DFT results

compound, system, method, remark, result
"Mo (110), bare", "reaction TaCl5 → TaCl4* + Cl* at a full inhibitor layer of butanethiol (bound by BuSH → C4H9S* + ½ H2; 5.9 per nm²), less one molecule per cell,, cell footprint 1.54 nm²", rev-vdW-DF2//r2SCAN+rVV10, not checked against measurements, reaction energy from the separated reactants to the adsorbed products -0.25 eV
reaction Ru(acac)* → Ru(CH3C(O)CHC(CH2)O)* + H* on Ru(10-15), acac: acetylacetonate, RPBE//rev-vdW-DF2, this method puts whole depositions too far uphill, reaction energy at infinite separation of the adsorbed species -0.52 eV